Calculated properties

At the DFT (PBE) level, Ta2Nb4Mn6Ni (R-3m) shows a magnetic moment of 0.00 μB per atom.

According to DFT (PBE), rock-salt NbC has a bulk modulus of 304 GPa. Experiment gives NbC (Fm-3m) a bulk modulus of 320 GPa (298 K, isothermal).